{"formula": "bare β-Si3N4(10-10)", "case": "O atom (in C2H3O2; bonded to C, and to Si of the surface; one of 2 alike) of reacted acetic acid (split into C2H3O2 (on Si) and H (on N)), coverage 0.76 per nm²", "xc": "HSE06 ΔSCF on r²SCAN+rVV10 geometries", "remark": "not checked against measurements; other products may be lower; less sure, as electrons probably drifted into a level that the hole pulls down", "O 1s XPS chemical shift referenced to the O atom bonded to C in the free AcOH molecule [eV]": 2.21}
{"formula": "amorphous In-Zn oxide (In:Zn = 5:1)", "case": "In atom (bonded to 7 O; to 6 O without the defect; 3.19 Å from the defect) at an O vacancy with one H 3.7 Å away (charge -1; as H on metal; the missing O was bonded to 3 In; the metals nearest to the vacant site are In at 1.9 Å, In at 2.0 Å, In at 2.4 Å, In at 2.7 Å and Zn at 4.0 Å)", "xc": "DFT (r2SCAN)", "remark": "such values missed their lab check, which had only other elements; a learned potential made the glass; the structure isn't a minimum in HSE06; it may ionize in a larger cell; metals trap two of the electrons, and in HSE06 such forms are almost never as stable as charge +1", "¹¹⁵In quadrupole coupling C_Q (eQV_zz/h) [MHz]": 214, "asymmetry parameter η of the electric field gradient tensor": 0.54}
{"formula": "the aqueous oxidation of the Si-H bond of Si-H on the dimer of a nine-atom cage cut from Si(100) and capped with H (a cluster model of silicon) by H2SO5", "case": "3 further explicit waters, etchant at 1 mol/L, its parts already together, one-step oxidation", "xc": "ωB97M-V/SMD//B3LYP-D4", "remark": "this method missed its lab check; probably too high, as this functional overestimates saddles with a long O-O bond", "Gibbs free energy of activation from the separated reactants, Si–O and H–O forming, Si–H and O–O breaking, H transferred, T = 25 °C [kJ/mol]": 138.3}
{"formula": "cubic cadmium(II) telluride (CdTe)", "sg": "F-43m, no. 216", "case": "interstitial Ag atom at the Cd-core interstitial Frank partial, (111) stacking fault bounded by a 1/3⟨111⟩ partial running along ⟨110⟩, minimum-energy core found, linear defect density 1 per 18.5 Å", "xc": "HSE06 on r²SCAN geometries", "remark": "the same calculation in r2SCAN missed its lab check in Si; includes the potential of a charged line, which depends on the cell", "dislocation binding energy for a Fermi level 0.93 eV above the valence band maximum, positive if attractive [eV]": 0.60, "dislocation binding energy for a Fermi level 1.49 eV above the valence band maximum, positive if attractive [eV]": 0.60}
{"formula": "adsorbate-free Ir (111) facet", "case": "Ge atom (bonded to 4 Cl, and to Ir of the surface) of intact adsorbed GeCl4, adsorbate coverage of 0.98 per nm²", "xc": "RPBE ΔSCF on r²SCAN+rVV10 geometries", "remark": "its lab check passed, but had no case like this; partly dissociated, with a bond stretched by over 18%; a 3p hole stands in for the 3d one; at best metastable, as a reacted form is lower", "BE(Ge 3d5/2) relative to the Fermi edge with single-line experimental calibration [eV]": 30.23}
{"formula": "the aqueous cleavage of the Si-O bond of Si(OH)3-OTi(OH)3 (a cluster model of a silicate of Ti) by acid hydrolysis with H3O⁺", "case": "3 further explicit waters, etchant at 1 mol/L, associative path", "xc": "ωB97M-V/SMD//B3LYP-D4", "remark": "this method missed its lab check; the metal has fewer neighbors than in many solids, so may react far more easily than its film; the metal may hold too few waters; forms with a further bridge, which can be much lower, were left out", "effective activation Gibbs energy at 25 °C (maximum rise above the lowest preceding minimum, reactants included) [kJ/mol]": 53.6, "log10 of the per-bond transition state theory rate in s⁻¹ at 25 °C in 1 M etchant": 3.4}
{"formula": "gaseous SiF(NMe2)3", "case": "name: tris(dimethylamino)fluorosilane", "xc": "G0W0@ωB97X-D3(BJ)//ωB97X-D3(BJ)", "remark": "not checked against measurements", "vertical ionization energy from occupied level 14 (counted from the HOMO, degenerate levels as one) [eV]": 20.3, "vertical ionization energy from occupied level 15 (counted from the HOMO, degenerate levels as one) [eV]": 21.3, "vertical ionization energy from occupied level 16 (counted from the HOMO, degenerate levels as one) [eV]": 22.9, "vertical ionization energy from occupied level 17 (counted from the HOMO, degenerate levels as one) [eV]": 27.5, "vertical ionization energy from occupied level 18 (counted from the HOMO, degenerate levels as one) [eV]": 28.1, "vertical ionization energy from occupied level 19 (counted from the HOMO, degenerate levels as one) [eV]": 36.2}
{"formula": "added nitrogen atom in amorphous MoN", "case": "ground-state site, average across supercells", "xc": "DFT (r2SCAN)", "remark": "a learned potential made the glass", "coordination number of N": 5}
{"formula": "ZrSiO4", "sg": "I41/amd", "case": "C migration by the interstitial mechanism, path: the lowest for long-range travel along one line, charge -2", "xc": "DFT (PBEsol)", "remark": "not checked against measurements", "diffusion barrier [eV]": 1.33}
{"formula": "tetragonal (P42/nmc) HfO2 with Ba on 6.25% of the cation sites and compensating vacancies on 3.12% of the O sites", "case": "clamped to the polar phase's (001) plane at -2% biaxial strain, in its own lowest orientation, one quasi-random Hf30Ba2O62 cell", "xc": "r²SCAN+rVV10", "remark": "this method missed its lab check; the tetragonal cell is distorted, and is tetragonal only on average", "ΔE vs. polar Pca21 film [meV per formula unit]": 11.5}
{"formula": "SiH3(NMe2) adsorbed on fluorinated anatase TiO2(001), with 4.7 terminal F per nm²", "case": "non-dissociative adsorption, θ = 0.78 nm⁻²", "xc": "r²SCAN+rVV10", "remark": "not checked against measurements; the real surface's reconstruction is left out", "adsorption energy E_ads (negative = exothermic) [eV]": -1.43}
{"formula": "bare Al(111)", "case": "ordered monolayer of the amine C4H11N (R-NH2 → RNH2*, R = butyl), 4.84 molecules per nm², 1 per cell", "xc": "optB88-vdW on rev-vdW-DF2 geometries", "remark": "this kind of calculation missed its lab check; such changes were mostly too negative; noisy by about 0.05 eV; a thicker slab binds a little more weakly; its size may be too small, as electrons can leak through the layer", "WF shift vs. uncoated substrate [eV]": -2.66}
{"formula": "amorphous multicomponent oxide with In, Ga and Zn cations in a mole ratio of 2:1:3", "case": "In atom (bonded to 5 O; 2.79 Å from the defect) at interstitial H (charge -1; as a hydroxyl; nearest metals Ga at 2.3 Å, Zn at 2.6 Å, Ga at 2.6 Å, In at 2.8 Å and In at 2.8 Å)", "xc": "DFT (r2SCAN)", "remark": "not checked against measurements; a learned potential made the glass; metals trap two of the electrons, and in HSE06 such forms are almost never as stable as charge +1; includes a lasting rearrangement of the glass; without the cell's charged background, about 0.2 eV higher per unit of positive charge; with the core hole its sign may differ", "initial-state ΔBE(In 1s) vs. the In mean in the defect-free film [eV]": -0.15, "initial-state indium 1s core-electron binding energy minus that of the same atom without the defect [eV]": -0.05}
{"formula": "cubic magnesium monoxide (MgO)", "sg": "Fm-3m, no. 225", "case": "pair made of substitutional F on the O site and a H interstitial defect, charge +1, spin 1/2, about C3v symmetry, nucleus: Mg with 1 H at 2.00 Å and 6 O at 2.08 to 2.16 Å, 2.0 Å from the atom with the most spin", "xc": "hybrid DFT (HSE06)", "remark": "this charge is never the stable one; the isotropic part lacks core polarization", "isotropic hyperfine constant a(²⁵Mg) [MHz]": 3.46, "anisotropic ²⁵Mg hyperfine coupling constant b (A∥ = a + 2b) [MHz]": -0.22}
{"formula": "[Cd(H2PO4)2(H2O)4] in aqueous solution", "case": "octahedral, singlet, ligand bound by 2 phosphoryl O, protonated at phosphoryl O ×4; ligand, in any protonation state: phosphate", "xc": "B3LYP-D4/C-PCM with no outer waters", "d(O–H) of the most positively charged hydrogen [angstrom]": 0.973, "zero point energy E_ZP [kJ/mol]": 459.1, "coordination number of Cd": 6}
{"formula": "monolayer F-terminated Si(111) (one F per top Si atom) after uptake of a further 3.5 F atoms per nm²", "case": "removal of one surface atom as SiF4(g), cell area 1.15 nm²", "xc": "rev-vdW-DF2//r²SCAN+rVV10", "remark": "not checked against measurements; a rebuilt layer, which a real surface needn't reach; an upper bound", "ΔE_rem (minimum over sites found, any ligands supplied by the surface) [eV]": 1.94}